Calculated properties

r2SCAN run on monoclinic LiAs3O8 in #12, ε_biax = -3% in the (001) plane finished: theoretical E_g (direct) = 2.406 eV
MS-B86bl run on orthorhombic Ni3Cu in #59 finished: magnetization M = 0.44 μB per atom
PBEsol run on cubic Fe2Pt in #227, noncollinear tetrahedral spin configuration finished: max. atomic spin moment m_s = 2.066 μ_B
PBEsol run on MnFePtNi in P4mm, at 6 GPa (remark: not the ground state) finished: magnetization M = 1.87 μB per atom
PBEsol run on tetragonal Sr2CuFeO3Se in #129 finished: atomic volume = 15.0 Å³ per atom
PET-OMat-S (machine-learned potential) run on tetragonal AgIn3As2Te2 in #115 finished: Voigt–Reuss–Hill shear modulus = 18.20 GPa, aggregate Young's modulus Y (VRH) = 47.63 GPa, elastic stiffness coefficient c11 = 68.82 GPa, elastic stiffness coefficient c12 = 21.76 GPa, elastic stiffness coefficient c13 = 33.62 GPa, elastic stiffness coefficient c33 = 57.21 GPa
N12 run on monoclinic SrMgAg2Au3 in #5 finished: formation enthalpy = -0.35 eV/atom
MACE-MPA-0 (machine-learned potential) run on tetragonal Zr4PtCu in #97, ε_biax = -2% in the (100) plane finished: atomic volume = 19.8 Å³ per atom
LDA run on tetragonal CdCoC4N4Se4 in #82 finished: magnetization M = 0.21 μB per atom
r2SCAN run on R-Nb2O5 in C2/m, +1.2% uniaxial strain along [001] finished: electron effective mass = 0.72 m0 [observed: unstrained Nb2O5 (phase not stated): electron mass = 3 m_e (density-of-states)]
r2SCAN run on monoclinic SrPbBi4O8 in #8 (remark: doubtful) finished: hole effective mass (harmonic mean over directions) = 2.356 m0
PBEsol run on Ti5AgIn4 in P4/mmm finished: atomic volume = 18.0 Å³ per atom
PBEsol run on In3GaAs3Sb in Cm finished: theoretical electronic band gap = 0.00 eV
r2SCAN run on Ag2SnSe3 in Cmc21, -4.5% biaxial strain in the (001) plane, other dimensions held finished: ⟨d_NN⟩ = 2.511 angstrom, shortest center-to-vertex distance in the Ag coordination polyhedron = 2.535 angstrom, longest Ag–X distance (X = first-shell neighbor) = 2.676 angstrom
HSE12 run on monoclinic MnFeCo3PtNi2 in #10 finished: theoretical electronic band gap = 0.00 eV
HSE06 run on rhombohedral In2Sn3S3Te3 in #160 finished: density of states within about 0.4 eV of the Fermi energy = 0.210 states/eV per atom
LDA run on W2Fe3P in P63/mmc finished: theoretical electronic band gap = 0.00 eV
MACE-MPA-0 (machine-learned potential) run on tetragonal FeRh4ZnSn2 in #123 (remark: not the ground state) finished: formation enthalpy = -0.40 eV/atom
PET-OMAD-S (machine-learned potential) run on rhombohedral Pb3CdS4 in #166 finished: formation enthalpy = -0.54 eV/atom
r2SCAN+D3(BJ)-ATM+SOC run on monoclinic Y5HfN6 in #12 finished: density of states within about 0.4 eV of the Fermi energy = 0.121 states/eV per atom
SevenNet-0 (machine-learned potential) run on rhombohedral Hf5C4S in #166 finished: formation enthalpy = -1.16 eV/atom
LDA run on tetragonal Ti3Ru2Cu in #139, I4/mmm ordering, 67% unlike pairs finished: density of states within about 0.4 eV of the Fermi energy = 0.724 states/eV per atom
r2SCAN+rVV10 run on tetragonal HfMnSb in #129 finished: density of states within about 0.2 eV of the Fermi energy = 0.458 states/eV per atom
rev-vdW-DF2 run on trigonal Ti4S6SeTe in #156 finished: formation enthalpy = -1.34 eV/atom